Simulation summary

Calculations on a Ba_{Bi} center in BiSbTe3 (P2/m, #10) (an ordered alloy, in the growth that favours it most, with chemical potentials relative to the elements of -4.34 eV for Ba and -0.67 eV for Bi) with r2SCAN+rVV10 with HSE06 band edges (remark: an unsure finite-size correction; not checked against measurements) yield a formation energy (charge -1, Fermi level at VBM) of 1.16 eV and a formation energy with the Fermi level at midgap of 0.86 eV. With r2SCAN with HSE06 band edges, we obtain for Dy-site Pt in Dy$_{2}$O$_{3}$ (Ia$\bar{3}$, cubic) (24d site, 6 oxygen neighbours, average distance 2.28 Å, growth conditions that minimize the formation energy, with platinum at 0 eV and dysprosium at -7.46 eV relative to the pure elements) (remark: the guest's 4f shell is frozen; not checked against measurements) a formation energy (charge +3, Fermi level at VBM) of -1.85 eV, a formation energy (charge +2, Fermi level at VBM) of -1.42 eV, a formation energy (charge +1, Fermi level at VBM) of -0.21 eV, a formation energy (charge 0, Fermi level at VBM) of 2.38 eV, a formation energy (charge -1, Fermi level at VBM) of 5.00 eV and a formation energy (charge -2, Fermi level at VBM) of 8.92 eV. With r2SCAN with HSE06 band edges, we obtain for a Ge_{S} center in Zn4SeS3 (P-43m, #215) (an ordered alloy, in the growth that favours it most, with chemical potentials relative to the elements of 0 eV for Ge and -1.97 eV for S) (remark: not checked against measurements) a formation energy (charge +3, Fermi level at VBM) of 0.67 eV, a formation energy (charge +2, Fermi level at VBM) of 1.07 eV, a formation energy (charge +1, Fermi level at VBM) of 1.43 eV, a formation energy (charge 0, Fermi level at VBM) of 2.27 eV, a formation energy (charge -1, Fermi level at VBM) of 4.10 eV and a formation energy (charge -2, Fermi level at VBM) of 6.62 eV. With r2SCAN with HSE06 band edges, we obtain for a Cd_{Zn} center in inverse spinel SnZn2O4 (P4_122, #91) (on the 4c site with 4 O neighbours at a mean 1.99 Å, in the growth that favours it most, with chemical potentials relative to the elements of -1.52 eV for Cd and -2.18 eV for Zn) (remark: not checked against measurements) a formation energy (charge 0, Fermi level at VBM) of 0.11 eV and a formation energy with the Fermi level at midgap of 0.11 eV. With r2SCAN with HSE06 band edges, we obtain for a N_{i} center in ZrSiO4 (I4_1/amd, #141) (in the growth that favours it most, with chemical potentials relative to the elements of -1.03 eV for N) (remark: a lower state may be missing; not checked against measurements) a formation energy (charge +3, Fermi level at VBM) of 0.09 eV, a formation energy (charge +2, Fermi level at VBM) of 2.91 eV, a formation energy (charge 0, Fermi level at VBM) of 6.42 eV, a formation energy (charge -1, Fermi level at VBM) of 9.36 eV and a formation energy with the Fermi level at midgap of 6.14 eV. Calculations on Ba on Zn's site in MgZn7Se8 (F-43m) (an ordered alloy, on the 4b site with 4 Se neighbours at a mean 2.47 Å, in the growth that favours it most, with chemical potentials relative to the elements of -3.07 eV for Ba and 0 eV for Zn) with r2SCAN with HSE06 band edges (remark: not converged with the cell's size; not checked against measurements) yield a formation energy (charge +2, Fermi level at VBM) of 2.33 eV, a formation energy (charge +1, Fermi level at VBM) of 1.84 eV, a formation energy (charge 0, Fermi level at VBM) of 2.12 eV and a formation energy with the Fermi level at midgap of 2.12 eV. With r2SCAN with HSE06 band edges, we obtain for a W_{Zr} center in ZrHfO4 (P-1, #2) (an ordered alloy, in the growth that favours it most, with chemical potentials relative to the elements of 0 eV for W and -4.94 eV for Zr) (remark: an unsure finite-size correction; not checked against measurements) a formation energy (charge -4, Fermi level at VBM) of 21.24 eV.